First-principles data

With r²SCAN+rVV10, we obtain for the reaction O-H* + RuO4 → O-RuO3(OH)* at a full inhibitor layer of trimethoxy(phenyl)silane (bound by SiPh(OMe)3 + H* → SiC8H11O2* + CH4O; 2.1 per nm²) on amorphous SiO2 with 4.1 OH per nm² (1.45 nm² cell) (remark: not checked against measurements; one patch of a glass that a learned potential made; the slab has a lower form) a saddle-point energy relative to the isolated reactants of 0.84 eV, a transition-state energy relative to the adsorbed state of 1.37 eV, a ΔE_TS, inhibited minus uninhibited surface, each at its best site of 0.20 eV and an energy change of reaction from isolated reactants to adsorbed products of 0.64 eV.